Calculated properties

With GGA-PBE, we obtain for the (11-20) WZ GaAs surface (6.1 Å thick) an electron affinity of 4.40 eV. In the lab, GaAs (cubic, F-43m) shows an electron affinity of 4.07 eV.
Calculations on the (100) surface of Cs5ClBr4 (space group I4/m) (5.6 Å film) with GGA-PBE yield an ionization potential of 5.13 eV.
With LDA, we obtain for the (001) surface of pyrite FeS2 (space group Pa-3) (10.6 Å film) (remark: doubtful) an electron affinity of 4.66 eV.
Calculations on a Pb atom occupying an In lattice site in Heusler InCu2Sc (site fraction 1/8) with r²SCAN yield a density of states within about 0.4 eV of the Fermi level of 0.305 states/eV per atom.
Calculations on the (100) surface of CoNi6 (space group C2/m) (9.9 Å film) with vdW-DF (remark: doubtful: it includes the strain energy of another functional's geometry) yield a surface energy of 2.30 J/m².
With GGA-PBE, we obtain for the (11-20) surface of Sr2PH (space group P3m1) (8.8 Å film) (remark: doubtful: it includes the strain energy of another functional's geometry) a surface energy of 0.55 J/m².
Calculations on neutral S on the Mo site in MoTaS4 (space group #164) (36-atom simulation cell) with PBE+D3(BJ) yield a mean outward shift of the defect site's first shell of neighbours of 0.091 Å and a largest shift of a host atom of 0.161 Å.
With HSE06@PBE, we obtain for the (11-20) PbSrF4 surface (space group #166) (6.3 Å thick) an electron affinity of 1.29 eV.
Calculations on the (010) surface of Ag2CuSn (space group P21/m) (4.6 Å film) with GGA-PBEsol yield a mean distance to the nearest neighbour of 2.707 Å, a distance between the film's outermost nuclei of 2.440 Å and a shortest distance between two atoms of 2.627 Å.
With B3LYP, we obtain for ordered ScTa0.5Nb0.5O4 (space group #71) a calculated band gap of 4.03 eV.
With r2SCAN+rVV10, we obtain for Nb substituting for Ta in TaWSe4 (space group P-6m2) (1 in 4) (remark: doubtful: it includes the strain energy of another functional's geometry) a substitution energy of -0.13 eV.
With r2SCAN+D4, we obtain for a neutral Li interstitial defect in BiSb3S3Te3 (space group #1) (30-atom cell, chemical potentials of the pure elements) (remark: doubtful: it includes the strain energy of another functional's geometry) a defect formation energy of -0.72 eV.
Calculations on the (11-20) ordered AlP0.5Sb0.5 surface (space group #160) (8.2 Å thick) with HSE yield a calculated smallest direct gap of 1.842 eV.
Calculations on zincblende CdTe (space group #216) with GGA-PBEsol yield a lattice constant a of 6.492 Å. Measurements on CdTe (F-43m) find a = 6.48 Å (β, cubic).
With SevenNet-l3i5 (machine-learned potential), we obtain for a Hg atom occupying a Ga lattice site in ordered In0.6Ga0.2Al0.2P (space group #160) (site fraction 1/4) a substitution energy of 1.27 eV.
With GGA-PBE, we obtain for the (110) surface of IrCoNiCu (space group Pmm2) (4.2 Å film) a density of states within about 0.2 eV of the Fermi level of 1.263 states/eV per atom, a spin polarisation near the Fermi level of -31.21 % and a largest spin moment on one atom of 1.913 μB.
Calculations on FeO (space group #131) with PBE+U (remark: not the ground state) yield a net moment of 2.00 μB per atom.
Calculations on a neutral Ti vacancy (site 1 of 3) in ZrTi5N6 (space group P-3m1) (48-atom cell, from the pure elements) with r²SCAN (remark: doubtful: it includes the strain energy of another functional's geometry) yield a defect formation energy of 3.41 eV.
Calculations on the (0001) ω-Ti surface (10.4 Å thick) with MEAM (force field) yield a surface energy of 2.18 J/m². Experimentally, Ti (phase not stated) has a mean surface energy of 1.69 J/m² (at melting point).
With r²SCAN, we obtain for a neutral W vacancy in 2H-WSe2 (space group P63/mmc) (24-atom cell) (remark: doubtful: the moment doesn't fit the electron count, so bands are partly filled on this k-mesh) a calculated gap between filled and empty levels of 0.000 eV.
With r²SCAN, we obtain for F substituting for O (next to 2 Si and 1 Ti) in TiGeSi2O8 (space group Immm) (1 in 24) a lattice constant a of 5.651 Å, a lattice constant b of 6.055 Å, a lattice constant c of 6.249 Å, a mean distance from the doped site to its 3 nearest neighbours of 2.029 Å and a change in volume per atom of 0.775 %.
Calculations on the (11-20) surface of FeCoNi (space group P3m1) (4.9 Å film) with r²SCAN yield a calculated band gap of 0.00 eV.
With SevenNet-0+D3(BJ) (machine-learned potential), we obtain for TiSi6C7 (space group R3m) an energy of formation of -0.31 eV per atom.
Calculations on a Mn atom occupying an Os lattice site in orthorhombic OsB2 (site fraction 1/8) with r²SCAN (remark: doubtful: it includes the strain energy of another functional's geometry) yield a substitution energy of -0.30 eV.
With PBE+D3(BJ), we obtain for a 2D slab of NbSSe (space group #186) (1-layer slab) a cleavage energy of 0.54 J/m².
Calculations on In2Sb2SeTe5 (space group Cm) with PBE+D3(BJ) yield a lattice constant a of 19.59 Å, a lattice constant b of 4.225 Å, a lattice constant c of 7.283 Å and a β of the conventional cell of 97.49 °.
With WC, we obtain for the neutral Ru vacancy (next to 8 Al, 1 Cu and 5 Ru) in Al2CuRu (space group #38) (24-atom simulation cell) a density of states within about 0.4 eV of the Fermi level of 0.326 states/eV per atom.
With HSEsol, we obtain for a Na atom occupying a Ca lattice site in MgCaC2N4 (space group #12) (site fraction 1/4) a calculated widest gap near the Fermi level of 4.759 eV and a calculated gap between filled and empty levels of 0.000 eV.
With PBE0, we obtain for Ca3MgSi2 (space group Pn-3m) (remark: doubtful: it includes the strain energy of another functional's geometry) an energy of mixing from Mg2Si and Ca2Si in the Fm-3m structure of 50.20 meV/atom.
With r2SCAN+rVV10, we obtain for a sheet of PbSn3O4 (space group Amm2) (2 layers) (remark: doubtful) an ionization potential of 5.26 eV.
Calculations on a neutral Sn-on-Pt antisite in SnPtTe4 (space group P2/m) (24-atom cell) with optB88-vdW yield a density of states within about 0.4 eV of the Fermi level of 0.466 states/eV per atom.
Calculations on a (001)-cut slab of KI (slab thickness of about 11 Å) with HSE06@PBE yield a calculated band gap of 4.81 eV.